Computed values

crystal, space group, theory, ΔE_f [eV/atom]
SnPd6Sr2, C2/m, r2SCAN, -0.6
Nb2Cs3Br9, P63/mmc, r²SCAN+rVV10, -1.6
AgZr2, P4/nmm, r2SCAN, 0.0
CrSe2O6, P21/c, r²SCAN+U, -1.3
NpTl2LiSe4, P2/m, r²SCAN+rVV10, -1.0
Zn2PdNb, P4/mmm, r2SCAN, -0.3
Ga3Pt4RhLa2, P-4m2, r2SCAN, -1.0
Au2CuPd9, P4/mmm, r2SCAN, -0.1